Within PBEsol on HSE06 geometries, B_{Ga}–Mn_{Ga} in α-gallium nitride (charge 0, spin 2, about C1 symmetry, nucleus: N with 3 Ga at 1.92 to 1.94 Å and 1 Mn at 2.00 Å, 2.0 Å from the atom with the most spin) is found to have an isotropic hyperfine parameter A_iso of ¹⁴N of 2.57 MHz, a ¹⁴N anisotropic hyperfine constant b (A∥ = a + 2b) of -0.61 MHz, a ¹⁴N quadrupole coupling constant e²qQ/h of -0.85 MHz and a site spin magnetisation (Voronoi-cell integration) of 0.080 electrons.
Within r2SCAN meta-GGA, vacancy-assisted diffusion of substitutional magnesium on scandium sites in cubic scandium oxide [Ia-3] (path: the lowest for long-range travel, charge -4) (remark: the pair may not be bound; a rival form or path lies close; not checked against measurements) is found to have a lowest eigenvalue of the saddle-point elastic dipole tensor relative to the orientation-averaged ground state (positive for lattice expansion) of -4.5 eV, an intermediate principal component of the activation elastic dipole, saddle point minus orientation-averaged ground state (positive if it expands the crystal) of 3.9 eV and a largest principal value of the saddle-point elastic dipole tensor relative to the orientationally averaged ground-state dipole tensor (positive for lattice expansion) of 11.6 eV.
The etch step (*Si)(*SiH)2Si(OCH3) + HF(g) → (*Si)(*SiH)SiF(OCH3) + *SiH2 (HF breaking the Si-Si chain bond) on Si(110):H (1 H per top Si) (1.25 nm² slab model) was studied in HSE06-D3(BJ)//r2SCAN+rVV10 with a ωB97M-V cluster correction (remark: not checked against measurements), where its adsorption energy E_ads before reaction (negative = exothermic) equals -0.29 eV and its ΔE (separated reactants → product) equals -0.32 eV.
Within r2SCAN meta-GGA, an O atom (bonded to 3 In and 1 Ga; 3.44 Å from the defect) at an O vacancy (charge +2; the missing O was bonded to 3 In and 1 Ga; nearest metals In at 1.9 Å, In at 2.2 Å, Ga at 2.4 Å, In at 2.6 Å and In at 3.3 Å) in a-In-Ga-O (cation ratio In:Ga = 3:1) (remark: not checked against measurements; a learned potential made the glass; without the cell's charged background, about 0.2 eV higher per unit of positive charge; with the core hole its sign may differ) is found to have an initial-state contribution to the O 1s binding energy shift from the average over O atoms in the defect-free film of 0.77 eV and an initial-state O 1s core-level binding energy shift relative to the same atom in the defect-free structure of -0.07 eV.
Within transition-state theory on RPBE//r2SCAN+rVV10, the reaction F* + H* → HF(g) (recombinative desorption) at the two atoms of one dimer (C-F and C-H) on otherwise H-covered diamond(001)-2×1 (lateral cell area of 1.01 nm²) (remark: r2SCAN+rVV10 missed its lab check on barriers) is found to have a log10[k(700 °C)/s⁻¹] of 0.1, a log10[k(900 °C)/s⁻¹] of 2.7 and a log10[k(1100 °C)/s⁻¹] of 4.5.
An ordered monolayer of the phosphonic acid C4H11O3P (R-PO(OH)2 → RPO3H* + ½ H2, R = butyl) on bare WC(0001), ending in W (coverage 4.55 molecules nm⁻², 1 per surface cell) was studied in rev-vdW-DF2 (remark: this kind of calculation missed its lab check), where its film thickness from the topmost atom of the uncoated substrate to the topmost atom of the monolayer, ignoring hydrogen equals 7.4 Å.
Within PW6B95-D3(BJ)//ωB97X-D3(BJ), the gas-phase reaction Hf(N(CH3)2)4 + CH3 → Hf(CH3NCH2)(N(CH3)2)3 + CH4 (remark: the same calculation in ωB97M-V missed its lab check on transition metals' reaction enthalpies) is found to have a ΔH of reaction at 298 K of -74.3 kJ mol⁻¹.
Within binary-encounter-Bethe (BEB) theory on G0W0 levels//ωB97X-D3(BJ), gaseous OsOF (name: fluorooxoosmium) (remark: not checked against measurements) is found to have a maximum total electron-impact ionization cross section of 8.53 Å² and an electron ionization (EI) cross-section peak energy of 86 eV.
VAl3 [I4/mmm] (D022 structure, in tension along [001], other stresses relaxed) was studied in r2SCAN meta-GGA (remark: run without spin, though a magnetic state lies lower at the highest stress), where its lateral strain normal to both the tensile axis and [100] at 1% elongation equals -0.1 %, its lateral strain normal to both the tensile axis and [100] at 2.5% elongation equals -0.3 %, its lateral strain normal to both the tensile axis and [100] at 5% elongation equals -0.6 %, its lateral strain normal to both the tensile axis and [100] at 7.5% elongation equals -0.8 %, its lateral strain normal to both the tensile axis and [100] at 10% elongation equals -0.9 % and its lateral strain normal to both the tensile axis and [100] at 12.5% elongation equals -1.0 %.
The etch step (*Si)SiH3 + *Ge-H → *Si-*Ge + SiH4(g) (SiH4 leaving, with a neighbour's H; once the site has reacted with 2 H2) on H/Si0.5Ge0.5(100)-(2×1) at a coverage of one H on each dimer atom (Si center with initial d(Si–H) = 1.48, 1.49, 1.49 Å and d(Si–Si) = 2.35 Å, breaking the 2.35 Å bond, cell area 1.22 nm²) was studied in transition-state theory on r2SCAN+rVV10 (remark: this method missed its lab check on barriers; a lower path may exist; one random arrangement of the alloy), where its barrier-crossing rate constant at 25 °C, expressed as log10(k/s⁻¹) equals -19.7, its barrier-crossing rate constant at 250 °C, expressed as log10(k/s⁻¹) equals -5.0 and its barrier-crossing rate constant at 600 °C, expressed as log10(k/s⁻¹) equals 2.8.
Within r2SCAN meta-GGA, bismuth diffusion by exchange with a vacancy in ditantalum nitride [P-31m] (substitutional on the Ta site, paired with a Ta vacancy, chemical potentials limited by the elemental phases or spontaneous vacancy formation, competing compounds neglected) (remark: this method missed its lab check; diffusion in real samples may be far faster) is found to have a diffusion activation energy at the equilibrium vacancy concentration under Ta-rich conditions of 5.32 eV and a diffusion activation energy at the equilibrium vacancy concentration under N-rich conditions of 3.78 eV.
Within HSE06 hybrid DFT, the point defect H_{i} in zinc-blende gallium phosphide (N↑ − N↓ equivalent to 0 μB at q = +1 and 1 μB at q = 0, higher-lying local minimum at q = +1) (remark: one charge is never the lowest (negative U)) is found to have a total mass-weighted distortion ΔQ (+1/0) of 3.50 amu^½ Å and a max. atomic displacement, +1/0 of 0.39 Å.
Within rev-vdW-DF2, ScCp2Cl adsorbed on Al/Sc-terminated Al3Sc(111) precovered with 10.3 Sc per nm² (lateral cell area: 2.03 nm²) (remark: this method missed its lab check on clean surfaces; the program warned about an electronic state; an adsorbed state may be short-lived; it may split as it lands; it binds differently on the clean surface) is found to have an adsorption energy penalty vs. the clean surface (positive = weaker binding) of -1.91 eV.
The reaction O-H* + O-AlH2(NEtMe2)* → (O)2AlH(NEtMe2)* + H2 (later ligand exchange; following O-H* + AlH3(NEtMe2) → O-AlH2(NEtMe2)* + H2; the grafted Al is bonded to one O and one OH of the surface) on hydroxylated α-Al2O3(0001) surface with 15.3 nm⁻² of bridging OH (lateral cell size 1.37 nm²) was studied in r2SCAN+rVV10, where its hydrogen-hydrogen distance at the transition state for the bond the reaction forms equals 1.04 Å, its TS bond length of the scissile O-H bond equals 1.21 Å, its TS bond length of the scissile Al-H bond equals 1.84 Å and its transition-state ν_imag (lower bound) equals 982 cm^-1.
The reaction Si-O + H2 → Si-H + H-O of one molecule with one Si-O bond in a-Zn2SiO4 (at one 1.6 Å bond chosen for a low-energy saddle point, where the Si under attack has 4 O neighbours and the leaving O has 1 Si and 1 Zn, its other bond lying at 109° to this one) was studied in transition-state theory on r2SCAN+rVV10 (remark: not checked against measurements; a learned potential made the glass; may be several orders of magnitude too high; the search is unsure in glasses with a metal; reducing the cations instead may be far more favourable; the highest of 2 saddles; rough, as the saddle's unstable mode wasn't resolved; a higher saddle may lie on the way; no tunnelling or back reaction), where its decadic logarithm of the rate in s⁻¹, normalised per bond, with the dissolved molecules in equilibrium with 1 bar of gas at 25 °C equals -15.0.
C-doped InSb (F-43m, 2.3×10²⁰ cm⁻³, 1.56% of Sb sites substituted) (ordered neutral dopants, r2SCAN+rVV10 lattice parameters of the pristine host, spin-orbit coupling neglected) was studied in TASK on r2SCAN geometries (remark: not checked against measurements), where its rms hole–impurity matrix element times supercell volume at momentum transfer 0.42 Å⁻¹, 0.18 eV from the band edge equals 11 eV Å³.
The point defect Rh_{Hf} in HZO [Pc] (polar orthorhombic phase, Hf and Zr in alternate (001) planes, charge +1, spin 1, about C1 symmetry, nucleus: Rh with 6 O at 1.80 to 2.07 Å, part of the defect and with the most spin) was studied in r2SCAN on HSE06 geometries (remark: transition-metal guests' couplings missed their lab check; the orbital term is left out, and may be large), where its isotropic ¹⁰³Rh hyperfine coupling a equals 34.7 MHz and its anisotropic ¹⁰³Rh hyperfine constant b (A∥ = a + 2b) equals -9.38 MHz.
Within RPBE on r2SCAN geometries, Ge substituting for W in amorphous Ru46W28N26 (unweighted average over sites) (remark: not checked against measurements; a learned potential made the glass; only 1 site gave a value; sites were chosen for an easy hop of the host's atom) is found to have a binding energy to a neighboring W vacancy (positive = attractive) of -0.51 eV and an excess activation energy of vacancy-mediated hopping over W's own (hop barrier difference less vacancy binding) of 0.07 eV.
a polar o-phase (Pca21) Hf0.5Zr0.5O2 (001) layer between two grounded Ni (001) contacts (abrupt monodomain MFM stack, ordered alloy of 10 cation layers, fcc Ni strained to the ferroelectric's lattice, P with respect to cubic fluorite, layers numbered from tail to head of P) was studied in r2SCAN+rVV10 (remark: not checked against measurements), where its polar cation–anion off-centring along the film normal in cation layer 8 equals 0.32 Å and its polar cation–anion off-centring along the film normal in cation layer 9 equals 0.34 Å.
Within r2SCAN molecular dynamics, the recoil ejection of HfCl from the surface of (001) face of monoclinic HfO2, reconstructed while bare and then modified by replacing O with 2 Cl at 2.8 per nm² (single trajectory, E_recoil = 25.31 eV, HfCl with its bridging ligands kicked collectively along the outward normal, 5 Hf–O + 1 Hf–Cl + 1 Cl–Hf bonds to the surface, Hf depth 3.62 Å below the top atom, cell area 1.06 nm², 0 K, leaving fragment = kicked atoms + ligands still attached − any lost) is found to have a retarding force on the leaving fragment at 10.66 fs of 6.90 eV/Å, a retarding force on the leaving fragment at 22.89 fs of 6.75 eV/Å, a retarding force on the leaving fragment at 36.2 fs of 5.78 eV/Å, a retarding force on the leaving fragment at 48.23 fs of 5.21 eV/Å, a retarding force on the leaving fragment at 63.84 fs of 5.02 eV/Å and a retarding force on the leaving fragment at 80.13 fs of 0.98 eV/Å.
An O atom (bonded to 4 Ga at 1.87 to 2.22 Å) in amorphous Ga2O3 (defect-free quenched configuration #8) was studied in HSE06 on r2SCAN geometries (remark: such values missed their lab check; a learned potential made the glass), where its ¹⁷O quadrupolar coupling constant C_Q equals 4.25 MHz.
Within PBEsol on r2SCAN geometries, scandium diffusion by exchange with a vacancy in Ta2AlC [P63/mmc] (from substitutional Sc on the Al sublattice plus an Al vacancy, the most stable pair having Sc on an Ta site) (remark: not checked against measurements; the host rearranges differently round the pair and the lone vacancy) is found to have a binding energy of the solute–vacancy pair (positive values mean binding) of -0.02 eV.
La-doped polar orthorhombic HfO2 (Pca2₁) with La on 6.25% of cation sites and charge-compensating vacancies on 1.56% of O sites ((001) film, -1% biaxial strain, Hf30La2O63 SQS cell, homogeneous polarization switching via the tetragonal phase) was studied in DFT-LDA (remark: not checked against measurements; the tetragonal structure is distorted), where its switching barrier E_b equals 68.2 meV per formula unit, its ΔE(reversed − initial), same dopant site occupancy equals 45.1 meV per formula unit and its P_s = ΔP/2 along the c axis equals 51.8 μC/cm².
An O atom (neighbours Ga at 1.91 Å (which has 5 O), Zn at 2.01 Å (4 O), Zn at 2.03 Å (4 O), Zn at 2.19 Å (5 O)) in low-density amorphous InGaZnO4 (5.53 g/cm³) (pristine, quenched model 5, 1 eV broadening, energies calibrated against the measured ZnO peak) was studied in LAK with a full core hole on r2SCAN geometries (remark: not checked against measurements; a learned potential made the glass), where its absolute height of the 1st of 5 peaks in the oxygen K-edge absorption spectrum equals 1.12 Mb, its peak absorption cross section at the oxygen K edge (2nd peak out of 5) equals 0.93 Mb, its O K-edge absorption cross section at the 3rd of 5 peaks equals 0.51 Mb, its O K-edge XAS peak cross-section (peak 4 of 5) equals 0.39 Mb and its O K-edge XAS peak cross-section (peak 5 of 5) equals 0.39 Mb.